Simulation summary

rutile tin dioxide, Ga-F pair (Ga$_{Sn}$–F$_{O}$), charge 0, atom: Ga with 5 O at 1.91 to 2.00 Å and 1 F at 2.29 Å, part of the defect; r2SCAN; ground-state partial charge on gallium from Bader analysis 2.01 e
the gas-phase dissociation Ni(CO)(CNMe)⁺ → Ni(CNMe)⁺ + CO, CNMe: methyl isocyanide; ωB97M-V//ωB97X-D3(BJ) (remark: not checked against measurements; unsure, as CCSD(T) disagrees; the double hybrid and the other functionals disagree); ΔE$_{diss}$(0 K) 1.54 eV